Calculated properties

[DFT-PBEsol] (2×1) reconstruction of clean Si(001), band of the bend of H bonded to Si and Sn (the higher in wavenumber of 2 such; one mode per cell) at the reacting site after the step SnH4(g) → SnH3* + H* (at neighbouring atoms of two dimers in one row (bare Si and bare Ge)), in-plane cell area of 2.4 nm² (remark: not checked against measurements; the product may have lower forms): surface-normal component of the infrared intensity per cell = 0.1 km/mol